Simulation summary

[r2SCAN] amorphous In-Ga-Zn oxide (In:Ga:Zn = 1:1:4), O atom (bonded to 2 In and 2 Zn; 3.31 Å from the defect) at an O vacancy (charge 0; the missing O was bonded to 1 In and 2 Zn; nearest metals Zn at 1.6 Å, Zn at 1.7 Å, In at 1.8 Å, Zn at 2.8 Å and In at 3.0 Å) (remark: such values missed their lab check; a learned potential made the glass): quadrupole coupling C_Q of ¹⁷O = -1.83 MHz, field-gradient asymmetry η = 0.49
[HSE06 on r2SCAN geometries] amorphous oxide with a metal composition of In:Ga:Zn = 2:3:1, O atom (bonded to 2 Ga and 1 Zn at 1.83 to 2.09 Å), defect-free, quenched sample 7 (remark: such values missed their lab check; a learned potential made the glass): quadrupole coupling C_Q of ¹⁷O = 5.29 MHz
[HSE06 on r2SCAN geometries] amorphous oxide with a metal composition of In:Ga:Zn = 1:4:1, O atom (bonded to 2 Ga and 1 Zn at 1.84 to 1.97 Å), defect-free, quenched sample 8 (remark: such values missed their lab check; a learned potential made the glass; the sign means little, as η is near 1): quadrupole coupling C_Q of ¹⁷O = -4.91 MHz
[HSE06 on r2SCAN geometries] amorphous In-Ga-O with In:Ga = 1:1, O atom (bonded to 2 In and 1 Ga at 1.85 to 2.22 Å), defect-free, quenched sample 8 (remark: such values missed their lab check; a learned potential made the glass): quadrupole coupling C_Q of ¹⁷O = 4.72 MHz
[LAK on r2SCAN geometries] amorphous In-Ga-O with In:Ga = 1:5, O atom (bonded to 1 In and 2 Ga; 3.25 Å from the defect) at interstitial H (charge -1; as H on metal; nearest metals Ga at 1.5 Å, In at 2.3 Å, Ga at 2.3 Å, Ga at 3.5 Å and Ga at 3.5 Å) (remark: such values missed their lab check; a learned potential made the glass; usually not the lowest form at this charge; includes a lasting rearrangement of the glass): quadrupole coupling C_Q of ¹⁷O = 6.55 MHz
[LAK on r2SCAN geometries] amorphous oxide with a metal composition of In:Ga:Zn = 5:1:6, O atom (bonded to 3 In; 2.62 Å from the defect) at interstitial H (charge -1; as H on metal; nearest metals Zn at 1.6 Å, In at 2.6 Å, Zn at 2.7 Å, Ga at 3.1 Å and Zn at 3.1 Å) (remark: such values missed their lab check; a learned potential made the glass; usually not the lowest form at this charge; includes a lasting rearrangement of the glass): quadrupole coupling C_Q of ¹⁷O = 4.73 MHz
[r2SCAN] amorphous oxide with a metal composition of In:Ga:Zn = 3:2:1, O atom (bonded to 2 In, 1 Ga and 1 Zn; to 2 In and 1 Ga without the defect; 2.81 Å from the defect) at an O vacancy with one H 6.8 Å away (charge +1; as H on metal; the missing O was bonded to 2 In, 1 Ga and 1 Zn; the metals nearest to the vacant site are Zn at 1.9 Å, In at 1.9 Å, Ga at 2.3 Å, In at 2.5 Å and In at 3.4 Å) (remark: such values missed their lab check; a learned potential made the glass; includes a lasting rearrangement of the glass): quadrupole coupling C_Q of ¹⁷O = -2.92 MHz, field-gradient asymmetry η = 0.84
[r2SCAN] amorphous-phase In2O3, O atom (bonded to 4 In; 2.81 Å from the defect) at an O vacancy (charge +2; the missing O was bonded to 4 In; nearest metals In at 2.1 Å, In at 2.1 Å, In at 2.6 Å, In at 3.0 Å and In at 3.5 Å) (remark: such values missed their lab check; a learned potential made the glass): quadrupole coupling C_Q of ¹⁷O = 2.20 MHz, field-gradient asymmetry η = 0.60